First-principles data

Formula; Symmetry; Method; Permittivity at 633 nm (ε1); Permittivity at 633 nm (ε2)
Ga₅Mg₄Ru; I4mm, No. 107; DFT (r2SCAN); -8.0; 32
Au₂YZn₉; I4₁/amd, No. 141; DFT (r2SCAN); -8.0; 30
InMnPt₆; P4/mmm, No. 123; DFT (r2SCAN); -0.84; 27
CIrZr₃; Cmcm, No. 63; DFT (r2SCAN); 0.36; 21